DFT results

## BeGeNa2S2Se2 in C2, no. 5
r²SCAN results
static ε_r: 9

## Bi2O7Si2 in C2/m, no. 12, at 6 GPa
r2SCAN+D3(BJ)-ATM results
static ε_r: 16